First-principles data

* amorphous hydrogenated silicon carbonitride (a-SiCN:H) containing 39 at.% hydrogen (Si<sub>36</sub>N<sub>22</sub>C<sub>28</sub>H<sub>54</sub> model), reaction Si-H + HF → Si-F + H2 of one molecule with one Si-H bond, at one 1.5 Å bond picked as typical, with the attacked Si bonded to 1 H, 1 N and 2 C, and the leaving H to 1 Si: r2SCAN+rVV10 (remark: not checked against measurements; the glass is a bond-switching model) reactant complex energy with respect to the isolated molecule and the empty glass -0.40 eV
* methyl-terminated OSG (SiCOH) with Me/Si ≈ 0.67 (Si<sub>27</sub>C<sub>18</sub>O<sub>45</sub>H<sub>54</sub> cell), reaction Si-O + NH3 → Si-NH2 + H-O of one molecule with one Si-O bond, at one 1.61 Å bond picked as typical, with the attacked Si bonded to 4 O, and the leaving O to 2 Si at an angle of 139° to the bond: r2SCAN on r2SCAN+rVV10 geometries (remark: not checked against measurements; the glass is a bond-switching model) reactant complex energy with respect to the isolated molecule and the empty glass 0.00 eV